Crystal & Case & Theory & Remark & Result \\
\hline
α-cristobalite SiO2(101) with 4.9 NH2 per nm² & etch step (*O)2SiF2 + HF(g) + NH3(g) → (*O)SiF3 + *OH + NH3(g) (HF breaking the Si-O back bond, with NH3 as the proton's relay; once the site has reacted with 1 HF), 1.63 nm² cell & r²SCAN+rVV10 & the saddle covers only part of the step; the surface is metastable, as it has a lower form & Si-F distance at the transition state (a bond that the reaction forms) 2.27 Å; N-H distance at the transition state (a bond that the reaction forms) 1.34 Å; O-H distance at the transition state (a bond that the reaction forms) 3.43 Å; fluorine–hydrogen separation in the transition state for the bond that breaks 1.09 Å; nitrogen–hydrogen separation in the transition state for the bond that breaks 1.02 Å; silicon–oxygen separation in the transition state for the bond that breaks 1.60 Å \\
(110) surface of silicon with every outermost atom terminated by a single hydrogen atom & etch step (*Si)(*SiH)2Si• + SF4(g) → (*Si)(*SiH)2SiF + SF3(g) (the dangling bond taking F from SF4), 1.25 nm² supercell & r²SCAN+rVV10 & - & Si-F distance at the transition state (a bond that the reaction forms) 2.31 Å; fluorine–sulfur separation in the transition state for the bond that breaks 1.89 Å; transition-state imaginary frequency ν‡ (lower limit) 219 cm^-1 \\